Computed values

Pd8 Zr1 (space group I4/mmm) by DFT-r2SCAN -> plasma frequency 4.87 eV, rms Fermi velocity 4.18 ×10⁵ m/s, resistivity times mean free path 10.7 ×10⁻¹⁶ Ω m², lowest plasma frequency 4.66 eV, highest plasma frequency 4.97 eV, resistivity times mean free path along best axis 10.4 ×10⁻¹⁶ Ω m²
Y2PdAg (space group P21/m) by DFT-r2SCAN -> plasma frequency 3.66 eV, rms Fermi velocity 4.75 ×10⁵ m/s, resistivity times mean free path 18.6 ×10⁻¹⁶ Ω m², lowest plasma frequency 3.03 eV, highest plasma frequency 4.07 eV, resistivity times mean free path along best axis 15.4 ×10⁻¹⁶ Ω m²
Mn4 Ta1 V1 (space group F-43m) by DFT-r2SCAN -> plasma frequency 1.71 eV, rms Fermi velocity 1.60 ×10⁵ m/s, resistivity times mean free path 28.6 ×10⁻¹⁶ Ω m²
WPt5Cu2 (space group I4/mmm) by DFT-r2SCAN -> plasma frequency 4.15 eV, rms Fermi velocity 3.13 ×10⁵ m/s, resistivity times mean free path 10.4 ×10⁻¹⁶ Ω m², lowest plasma frequency 4.02 eV, highest plasma frequency 4.22 eV, resistivity times mean free path along best axis 9.45 ×10⁻¹⁶ Ω m²
Cr1 Fe1 Ru2 (space group Amm2) by DFT-r2SCAN -> plasma frequency 3.00 eV, rms Fermi velocity 2.16 ×10⁵ m/s, resistivity times mean free path 13.2 ×10⁻¹⁶ Ω m², lowest plasma frequency 2.14 eV, highest plasma frequency 3.96 eV, resistivity times mean free path along best axis 8.06 ×10⁻¹⁶ Ω m²
In3 Rh2 Ti1 Zr2 (space group Amm2) by DFT-r2SCAN -> plasma frequency 3.17 eV, rms Fermi velocity 4.27 ×10⁵ m/s, resistivity times mean free path 22.0 ×10⁻¹⁶ Ω m², lowest plasma frequency 2.16 eV, highest plasma frequency 4.51 eV, resistivity times mean free path along best axis 11.8 ×10⁻¹⁶ Ω m²
Bi3 Nb12 Sb1 (space group Pmmm) by DFT-r2SCAN -> plasma frequency 2.00 eV, rms Fermi velocity 2.98 ×10⁵ m/s, resistivity times mean free path 40.0 ×10⁻¹⁶ Ω m², lowest plasma frequency 1.94 eV, highest plasma frequency 2.09 eV, resistivity times mean free path along best axis 38.2 ×10⁻¹⁶ Ω m²
Sb (antimony) (space group Im-3m) by r2SCAN+rVV10 -> plasma frequency 11.67 eV, rms Fermi velocity 15.3 ×10⁵ m/s, resistivity times mean free path 5.59 ×10⁻¹⁶ Ω m²